1. AlS (aluminum monosulfide) (space group R3m): AMSET without the carriers' screening of phonons (r2SCAN's bands fitted to HSE06's, with spin-orbit coupling) AMSET-predicted Seebeck coefficient α at nh = 10¹⁹ cm⁻³ and T = 600 K 499 μV K⁻¹, Fröhlich scattering rate for holes in the pristine material at 600 K 152.2 per ps